DFT-r2SCAN predicts that AgTi2(PO4)3 in R-3c has a formation energy of -2.58 eV/atom.